Relaxed structures from a DFT study of interstitial F at the C core of the Lomer edge dislocation in SiC (F-43m)

They can include metastable forms and reference structures, such as a clean host or a free molecule. Learned potentials proposed many of the starting structures, and made any amorphous part.

The host after the guest has left (280 C and 280 Si atoms), relaxed in r2SCAN:
560
Lattice="15.3561 -15.482 -1.5404 15.3562 15.482 1.5401 0 0 12.3218" pbc="T T T"
Si 15.317 -13.801 -0.002
C 16.977 -12.703 -0.001
C 13.935 -12.62 0.003
Si 15.771 -9.351 0.015
Si 18.841 -9.422 0.007
Si 12.74 -9.296 0.006
Si 9.747 -9.222 -0.008
C 17.333 -8.273 0.009
C 20.44 -8.349 0.004
C 8.202 -8.207 -0.006
C 11.27 -8.195 0.001
C 14.282 -8.241 0.004
Si 6.642 -5.161 -0.002
Si 9.718 -5.154 -0.002
Si 12.73 -5.06 -0.001
Si 15.732 -4.976 0
Si 18.824 -4.941 0.001
Si 21.956 -4.904 0.009
Si 25.093 -4.932 0.018
C 8.177 -4.171 -0.002
C 5.166 -4.056 -0.003
C 11.189 -4.05 -0.002
C 14.161 -3.897 -0.001
C 17.217 -3.853 0
C 26.706 -3.867 0.034
C 20.34 -3.796 0.002
C 23.516 -3.744 0.017
Si 7.026 -1.037 -0.001
Si 9.328 -1.036 -0.001
Si 4.159 -0.672 -0.002
Si 12.197 -0.675 -0.001
Si 1.099 -0.565 -0.009
Si 15.256 -0.582 -0.001
Si 18.366 -0.519 -0.001
Si 28.704 -0.543 -0.024
Si 21.565 -0.379 -0.001
Si 25.515 -0.411 -0.014
C 15.066 -14.894 1.54
Si 17.129 -11.612 1.54
Si 14.088 -11.539 1.54
C 15.678 -10.46 1.54
C 18.766 -10.548 1.539
C 12.685 -10.358 1.54
Si 8.194 -7.192 1.539
Si 11.267 -7.174 1.539
Si 14.288 -7.173 1.54
Si 17.338 -7.164 1.54
Si 20.439 -7.203 1.542
C 6.644 -6.182 1.538
C 9.729 -6.168 1.539
C 12.773 -6.104 1.539
C 15.791 -6.065 1.54
C 18.878 -6.061 1.541
C 21.987 -6.053 1.545
Si 8.18 -3.17 1.539
Si 5.241 -3.014 1.539
Si 11.119 -3.01 1.539
Si 14.04 -2.815 1.54
Si 17.101 -2.754 1.54
Si 20.263 -2.671 1.54
Si 26.824 -2.699 1.543
Si 23.539 -2.565 1.54
C 6.763 -2.046 1.54
C 9.596 -2.045 1.539
C 3.919 -1.756 1.539
C 12.443 -1.755 1.54
C 15.468 -1.668 1.54
C 18.568 -1.613 1.54
C 28.523 -1.623 1.536
C 21.782 -1.492 1.54
C 25.325 -1.503 1.542
Si 6.227 1.434 1.539
Si 10.143 1.431 1.54
Si 3.044 1.607 1.539
Si 13.336 1.593 1.54
Si 16.431 1.656 1.54
Si 19.457 1.748 1.539
Si 27.675 1.761 1.526
Si 22.277 2.071 1.538
Si 24.858 2.068 1.537
C 8.186 2.402 1.539
C 11.602 2.647 1.54
C 4.777 2.659 1.539
C 14.775 2.749 1.54
C 17.832 2.82 1.54
C 20.722 3.035 1.539
C 26.408 3.041 1.535
C 23.569 3.306 1.537
Si 6.624 5.937 1.542
Si 9.754 5.927 1.541
Si 12.91 6.024 1.54
Si 15.995 6.073 1.539
Si 19.007 6.152 1.537
Si 22.019 6.259 1.534
C 8.187 7.091 1.542
C 11.301 7.107 1.541
C 14.424 7.162 1.539
C 17.464 7.208 1.538
C 20.474 7.264 1.536
Si 18.982 10.416 1.534
Si 12.895 10.5 1.548
Si 15.982 10.492 1.535
C 14.488 11.614 1.535
C 17.543 11.587 1.53
Si 15.317 -13.801 3.081
C 16.976 -12.703 3.08
C 13.935 -12.62 3.076
Si 15.771 -9.351 3.065
Si 18.84 -9.423 3.073
Si 12.74 -9.296 3.074
Si 9.747 -9.222 3.087
C 20.439 -8.352 3.076
C 17.333 -8.273 3.071
C 8.202 -8.207 3.085
C 11.27 -8.194 3.078
C 14.282 -8.241 3.075
Si 6.648 -5.163 3.08
Si 9.721 -5.155 3.08
Si 12.732 -5.06 3.08
Si 15.734 -4.976 3.08
Si 18.828 -4.94 3.08
Si 21.968 -4.894 3.08
Si 25.118 -4.91 3.08
C 8.182 -4.172 3.08
C 5.174 -4.059 3.079
C 11.192 -4.051 3.08
C 14.164 -3.898 3.08
C 17.22 -3.853 3.08
C 20.348 -3.792 3.08
C 26.747 -3.819 3.08
C 23.547 -3.715 3.08
Si 7.03 -1.037 3.08
Si 9.332 -1.037 3.08
Si 4.168 -0.674 3.08
Si 12.198 -0.676 3.08
Si 1.117 -0.576 3.08
Si 15.256 -0.583 3.08
Si 18.366 -0.519 3.08
Si 28.736 -0.522 3.08
Si 21.566 -0.375 3.08
Si 25.551 -0.381 3.08
C 5.888 0.378 3.08
C 10.478 0.375 3.08
C 2.792 0.522 3.08
C 13.582 0.512 3.08
C 16.675 0.571 3.08
C 19.777 0.664 3.08
C 27.342 0.672 3.08
C 22.745 1.056 3.08
C 24.382 1.054 3.08
Si 8.187 3.567 3.08
Si 11.475 3.75 3.08
Si 4.906 3.764 3.08
Si 14.62 3.84 3.08
Si 17.673 3.908 3.08
Si 20.626 4.088 3.08
Si 26.498 4.097 3.08
Si 23.563 4.273 3.08
C 6.596 4.775 3.08
C 9.781 4.766 3.08
C 12.98 4.907 3.08
C 16.08 4.981 3.08
C 19.07 5.098 3.08
C 22.031 5.257 3.08
C 25.09 5.261 3.08
Si 8.183 8.248 3.086
Si 11.296 8.251 3.084
Si 14.412 8.272 3.081
Si 17.448 8.28 3.078
Si 20.464 8.289 3.078
C 9.734 9.406 3.09
C 12.865 9.379 3.085
C 15.942 9.393 3.077
C 18.953 9.363 3.076
Si 14.626 12.715 3.077
Si 17.677 12.666 3.076
C 16.253 13.82 3.074
C 15.068 -14.866 4.643
Si 17.16 -11.579 4.599
Si 14.136 -11.468 4.571
C 18.786 -10.533 4.611
C 15.714 -10.422 4.593
C 12.693 -10.345 4.61
Si 8.194 -7.187 4.623
Si 11.273 -7.176 4.62
Si 14.292 -7.177 4.617
Si 17.337 -7.171 4.615
Si 20.439 -7.206 4.615
C 6.643 -6.178 4.622
C 9.733 -6.169 4.621
C 12.777 -6.106 4.62
C 15.793 -6.068 4.618
C 18.876 -6.065 4.617
C 21.987 -6.055 4.614
Si 8.18 -3.17 4.62
Si 5.241 -3.014 4.62
Si 11.119 -3.01 4.621
Si 14.04 -2.815 4.62
Si 17.101 -2.755 4.62
Si 20.262 -2.672 4.62
Si 26.824 -2.699 4.617
Si 23.539 -2.565 4.62
C 6.763 -2.046 4.62
C 9.597 -2.045 4.621
C 3.919 -1.756 4.621
C 12.443 -1.755 4.62
C 15.468 -1.668 4.62
C 18.568 -1.614 4.62
C 28.523 -1.622 4.623
C 21.782 -1.492 4.619
C 25.324 -1.504 4.618
Si 6.227 1.434 4.62
Si 10.143 1.431 4.62
Si 3.044 1.607 4.62
Si 13.336 1.593 4.62
Si 16.431 1.656 4.62
Si 19.457 1.749 4.621
Si 27.675 1.761 4.633
Si 22.277 2.072 4.622
Si 24.858 2.068 4.623
C 8.187 2.402 4.62
C 11.602 2.647 4.62
C 4.777 2.659 4.62
C 14.775 2.749 4.62
C 17.832 2.82 4.62
C 20.722 3.036 4.621
C 26.408 3.041 4.625
C 23.569 3.306 4.623
Si 6.623 5.934 4.619
Si 9.755 5.925 4.62
Si 12.913 6.022 4.62
Si 15.997 6.072 4.621
Si 19.008 6.153 4.622
Si 22.019 6.261 4.625
C 8.186 7.085 4.62
C 11.303 7.103 4.62
C 14.428 7.16 4.62
C 17.465 7.21 4.621
C 20.474 7.266 4.623
Si 18.993 10.41 4.62
Si 12.912 10.511 4.62
Si 15.997 10.486 4.62
C 14.512 11.612 4.62
C 17.56 11.578 4.62
Si 15.412 -13.671 6.117
C 17.038 -12.647 6.141
C 14.056 -12.475 6.093
Si 15.78 -9.352 6.149
Si 25.093 -4.933 6.142
C 26.706 -3.867 6.126
C 23.516 -3.744 6.142
C 9.734 9.406 6.15
Si 18.848 -9.421 6.155
Si 12.754 -9.298 6.156
Si 9.753 -9.216 6.165
C 17.338 -8.274 6.156
C 20.444 -8.348 6.157
C 8.205 -8.203 6.163
C 11.279 -8.196 6.16
C 14.291 -8.243 6.157
Si 6.642 -5.159 6.162
Si 9.72 -5.154 6.161
Si 12.732 -5.061 6.161
Si 15.733 -4.978 6.16
Si 18.823 -4.944 6.159
Si 21.955 -4.905 6.151
C 8.179 -4.171 6.162
C 5.166 -4.054 6.162
C 11.191 -4.051 6.162
C 14.163 -3.899 6.16
C 17.217 -3.855 6.16
C 20.339 -3.798 6.158
Si 7.026 -1.037 6.16
Si 9.328 -1.036 6.161
Si 4.159 -0.672 6.161
Si 12.197 -0.675 6.16
Si 1.099 -0.565 6.169
Si 15.256 -0.583 6.161
Si 18.366 -0.52 6.161
Si 28.704 -0.543 6.183
Si 21.565 -0.379 6.161
Si 25.515 -0.411 6.174
C 5.885 0.378 6.161
C 10.477 0.375 6.161
C 2.788 0.527 6.164
C 13.582 0.512 6.16
C 16.676 0.571 6.16
C 19.78 0.662 6.16
C 27.368 0.689 6.206
C 22.752 1.05 6.161
C 24.386 1.044 6.16
Si 8.19 3.567 6.161
Si 11.476 3.75 6.161
Si 4.915 3.768 6.158
Si 14.623 3.84 6.161
Si 17.679 3.907 6.161
Si 20.637 4.083 6.165
Si 26.53 4.071 6.179
Si 23.581 4.26 6.172
C 6.601 4.776 6.16
C 9.784 4.766 6.161
C 12.983 4.907 6.161
C 16.084 4.98 6.161
C 19.078 5.094 6.163
C 22.046 5.248 6.168
C 25.112 5.242 6.175
Si 8.183 8.248 6.154
Si 11.296 8.251 6.157
Si 14.412 8.272 6.159
Si 17.448 8.28 6.163
Si 20.464 8.292 6.164
C 12.865 9.379 6.155
C 15.942 9.393 6.163
C 18.953 9.364 6.164
Si 14.626 12.715 6.164
Si 17.677 12.666 6.164
C 16.253 13.82 6.166
Si 26.73 -2.774 7.649
C 25.191 -1.609 7.648
C 14.994 -14.601 7.701
Si 17.174 -11.575 7.7
Si 14.158 -11.469 7.701
C 18.794 -10.53 7.7
C 15.726 -10.422 7.701
C 12.711 -10.346 7.701
Si 8.194 -7.185 7.701
Si 11.275 -7.176 7.701
Si 14.293 -7.179 7.701
Si 17.337 -7.173 7.7
Si 20.439 -7.204 7.699
Si 23.536 -7.232 7.698
C 6.641 -6.177 7.701
C 9.733 -6.169 7.701
C 12.779 -6.107 7.701
C 15.793 -6.069 7.701
C 18.875 -6.066 7.7
C 21.984 -6.052 7.698
Si 8.171 -3.168 7.701
Si 5.222 -3.008 7.703
Si 11.114 -3.009 7.702
Si 14.037 -2.816 7.701
Si 17.096 -2.756 7.701
Si 20.25 -2.676 7.699
Si 23.494 -2.6 7.676
C 6.748 -2.044 7.7
C 9.589 -2.043 7.703
C 3.887 -1.751 7.703
C 12.439 -1.755 7.701
C 15.465 -1.668 7.701
C 28.357 -1.706 7.669
C 18.562 -1.615 7.7
C 21.766 -1.506 7.695
Si 6.226 1.433 7.702
Si 10.143 1.432 7.701
Si 3.057 1.62 7.698
Si 13.338 1.593 7.701
Si 16.438 1.655 7.701
Si 19.473 1.745 7.702
Si 27.95 1.833 7.69
Si 24.921 2.022 7.713
Si 22.314 2.058 7.707
C 8.19 2.401 7.702
C 11.604 2.647 7.701
C 4.787 2.664 7.701
C 14.779 2.748 7.701
C 17.843 2.818 7.701
C 20.75 3.025 7.705
C 26.502 2.967 7.747
C 23.624 3.278 7.71
Si 6.628 5.938 7.699
Si 9.756 5.927 7.7
Si 12.912 6.023 7.7
Si 15.997 6.073 7.701
Si 19.011 6.152 7.703
Si 22.024 6.261 7.704
C 8.189 7.091 7.698
C 11.303 7.107 7.699
C 14.426 7.162 7.701
C 17.466 7.208 7.702
C 20.477 7.265 7.703
Si 18.982 10.418 7.706
Si 12.895 10.5 7.693
Si 15.982 10.492 7.705
C 14.487 11.614 7.705
C 17.542 11.588 7.71
Si 18.848 -9.42 9.245
Si 12.754 -9.298 9.245
Si 9.753 -9.216 9.237
C 17.338 -8.274 9.245
C 20.444 -8.348 9.243
C 8.205 -8.204 9.239
C 11.279 -8.196 9.241
C 14.29 -8.243 9.244
Si 6.639 -5.158 9.241
Si 9.718 -5.153 9.241
Si 12.73 -5.061 9.241
Si 15.731 -4.978 9.241
Si 18.82 -4.945 9.241
Si 21.953 -4.902 9.241
Si 25.084 -4.925 9.241
C 8.175 -4.171 9.241
C 5.16 -4.055 9.241
C 11.189 -4.051 9.241
C 14.161 -3.898 9.241
C 17.215 -3.855 9.241
C 20.335 -3.797 9.241
C 26.692 -3.844 9.241
C 23.51 -3.733 9.241
Si 7.009 -1.033 9.241
Si 9.319 -1.032 9.241
Si 27.947 -0.756 9.241
Si 4.107 -0.665 9.241
Si 12.195 -0.675 9.241
Si 15.256 -0.582 9.241
Si 25.457 -0.63 9.241
Si 0.936 -0.511 9.241
Si 18.369 -0.521 9.241
Si 21.574 -0.394 9.241
C 5.859 0.379 9.241
C 10.474 0.375 9.241
C 2.722 0.546 9.241
C 13.581 0.512 9.241
C 16.678 0.571 9.241
C 19.787 0.658 9.241
C 28.693 0.893 9.241
C 22.781 1.019 9.241
C 24.461 0.982 9.241
Si 8.193 3.568 9.241
Si 4.922 3.77 9.241
Si 11.477 3.751 9.241
Si 14.624 3.84 9.241
Si 17.682 3.906 9.241
Si 20.644 4.082 9.241
Si 26.54 4.085 9.241
Si 23.594 4.26 9.241
C 6.606 4.779 9.241
C 9.785 4.769 9.241
C 12.983 4.908 9.241
C 16.086 4.98 9.241
C 19.082 5.092 9.241
C 22.054 5.245 9.241
C 25.119 5.25 9.241
Si 11.29 8.253 9.239
Si 14.405 8.274 9.241
Si 17.444 8.28 9.242
Si 20.462 8.292 9.242
C 9.728 9.411 9.236
C 12.854 9.382 9.239
C 15.936 9.392 9.242
C 18.95 9.363 9.242
Si 15.412 -13.671 9.285
C 17.039 -12.646 9.26
C 14.056 -12.474 9.309
Si 15.78 -9.352 9.252
Si 14.546 12.72 9.256
Si 17.63 12.686 9.254
C 16.174 13.84 9.256
C 26.502 2.967 10.735
C 15.068 -14.866 10.759
Si 17.161 -11.579 10.802
Si 14.136 -11.468 10.83
C 18.786 -10.532 10.79
C 15.714 -10.422 10.809
C 12.693 -10.345 10.791
Si 8.192 -7.186 10.778
Si 11.272 -7.176 10.781
Si 14.291 -7.177 10.784
Si 17.336 -7.171 10.786
Si 20.437 -7.204 10.784
Si 23.536 -7.231 10.784
C 6.641 -6.178 10.779
C 9.731 -6.169 10.78
C 12.776 -6.106 10.782
C 15.791 -6.068 10.783
C 18.874 -6.065 10.784
C 21.983 -6.052 10.785
Si 8.17 -3.168 10.78
Si 5.222 -3.008 10.779
Si 11.113 -3.009 10.78
Si 14.037 -2.815 10.781
Si 17.096 -2.755 10.781
Si 26.731 -2.774 10.833
Si 20.251 -2.675 10.782
Si 23.495 -2.599 10.805
C 6.748 -2.044 10.781
C 9.588 -2.043 10.779
C 3.887 -1.752 10.779
C 12.439 -1.755 10.781
C 15.464 -1.668 10.781
C 28.357 -1.706 10.812
C 18.562 -1.615 10.781
C 25.191 -1.608 10.834
C 21.767 -1.505 10.786
Si 6.226 1.434 10.78
Si 10.143 1.433 10.781
Si 3.057 1.62 10.784
Si 13.338 1.593 10.781
Si 16.437 1.655 10.781
Si 19.472 1.745 10.78
Si 27.951 1.833 10.792
Si 24.921 2.022 10.769
Si 22.314 2.058 10.774
C 8.19 2.402 10.78
C 11.603 2.647 10.781
C 4.787 2.664 10.781
C 14.778 2.748 10.781
C 17.843 2.818 10.781
C 20.75 3.025 10.777
C 23.624 3.277 10.771
Si 6.627 5.939 10.782
Si 9.755 5.928 10.781
Si 12.91 6.024 10.781
Si 15.996 6.073 10.781
Si 19.01 6.151 10.779
Si 22.024 6.261 10.777
C 8.188 7.093 10.781
C 11.3 7.108 10.781
C 14.424 7.162 10.781
C 17.465 7.207 10.78
C 20.476 7.264 10.779
Si 18.977 10.417 10.781
Si 12.878 10.505 10.781
Si 15.974 10.491 10.781
C 14.473 11.607 10.781
C 17.534 11.583 10.781
C 5.885 0.378 12.321
C 10.477 0.375 12.321
C 2.788 0.527 12.317
C 13.581 0.512 12.321
C 16.676 0.571 12.321
C 19.78 0.662 12.322
C 27.368 0.689 12.275
C 22.752 1.05 12.321
C 24.387 1.044 12.322
Si 8.19 3.568 12.321
Si 4.916 3.769 12.324
Si 11.475 3.751 12.321
Si 14.622 3.84 12.321
Si 17.678 3.906 12.32
Si 20.637 4.082 12.316
Si 26.53 4.071 12.303
Si 23.581 4.259 12.309
C 6.602 4.778 12.322
C 9.783 4.768 12.321
C 12.981 4.908 12.321
C 16.083 4.981 12.321
C 19.077 5.094 12.318
C 22.046 5.247 12.313
C 25.112 5.242 12.306
Si 11.289 8.253 12.323
Si 14.404 8.274 12.321
Si 17.444 8.28 12.319
Si 20.461 8.291 12.318
C 9.727 9.411 12.327
C 12.853 9.382 12.323
C 15.936 9.392 12.319
C 18.949 9.363 12.318
Si 14.546 12.72 12.306
Si 17.63 12.685 12.308
C 16.174 13.84 12.306
